DFT results

Compound	Space group	Case	Theory	Result	measured
Zr4CdAlC2	P-6m2	-	PW91	density of states within about 0.2 eV of the Fermi energy 0.582 states/eV per atom	-
TaZr2N3	#139	-	r²SCAN	density of states within about 0.2 eV of the Fermi energy 0.351 states/eV per atom	-
Rb2Mn5As4	#63	-	GGA-PBE	cell parameter a 11.82 Å; lattice parameter b 6.855 Å; unit cell dimension c 11.89 Å	-
MgZnSSe	#156	+1.6% strain along [0001], no Poisson relaxation	PET-OMAD-S (machine-learned potential)	strain energy 1.794 meV per atom; uniaxial stress (tension positive) 1.614 GPa	-
InGaO3	#161	+1.6% isotropic strain within the (11-20) plane	GW (G0W0@PBE)	calculated minimum vertical band gap 2.958 eV	unstrained InGaO3 (β-Ga2O3 type, C2/m): band gap 3.3 eV (approximate)
PbLa2HfO6	P21/c	-	MACE-MPA-0 (machine-learned potential)	ΔEf -3.14 eV atom⁻¹	-
Ga2TeSe	#166	-1% isotropic strain within the (11-20) plane	PET-OMat-S (machine-learned potential)	V/N 23.5 Å³ per atom	-
α-PbO	#129	-1.5% isotropic strain within the (001) plane	PBE+D3(BJ)	(001) out-of-plane strain 2.014 %	-